* hexagonal MoP, -0.8% strain applied along the [0001] axis: DFT (PBEsol) density of states within about 0.2 eV of the Fermi level 0.385 states/eV per atom, mean Fermi velocity 6.321 10⁵ m/s, energy relative to the unstrained cell 1.226 meV/atom, uniaxial stress, positive in tension -3.363 GPa
* trigonal MnFeTe2 [P-3m1], (0001) in-plane biaxial strain of -0.5%: DFT (PBEsol) density of states within about 0.2 eV of the Fermi level 0.598 states/eV per atom, spin polarisation near the Fermi level 2.23 %, largest spin moment on one atom 3.399 μB, energy relative to the unstrained cell 0.537 meV/atom, mean in-plane stress, positive in tension -0.775 GPa
* tetragonal CsAgF3 [I4/mcm]: DFT (PBEsol) density of states within about 0.2 eV of the Fermi level 0.209 states/eV per atom
* tetragonal BaPtSi3 [I4mm], -0.5% strain applied along the [001] axis: RPBE density of states within about 0.2 eV of the Fermi level 0.364 states/eV per atom, energy relative to the unstrained cell 0.197 meV/atom, uniaxial stress, positive in tension -0.540 GPa